Computed values

Compound & Case & Method & Remark & Result \\
\hline
O vacancy with 2 added H atoms near the amorphous HfO$_{2}$/amorphous InGa$_{3}$Zn$_{2}$O$_{8}$ interface & d$_{int}$ = 5.8 Å (in a-HfO$_{2}$, from interface #1) & HISS & one site in one model; a metastable level in HSE06; the passivant doesn't stay bonded at the defect; the same calculation in HSE06 missed its lab check & +3/+2 CTL referenced to the VBM of amorphous InGa$_{3}$Zn$_{2}$O$_{8}$ 1.99 eV \\
O vacancy with 2 added H atoms near the amorphous Al$_{2}$O$_{3}$/amorphous InGa$_{3}$Zn$_{2}$O$_{8}$ interface & d$_{int}$ = 1.2 Å (in a-Al$_{2}$O$_{3}$, from interface #1) & TASK & one site in one model; the passivant doesn't stay bonded at the defect; includes a wider rearrangement of the stack; its depth differs with its charge; the same calculation in HSE06 missed its lab check & +4/+2 CTL referenced to the VBM of amorphous InGa$_{3}$Zn$_{2}$O$_{8}$ 1.48 eV \\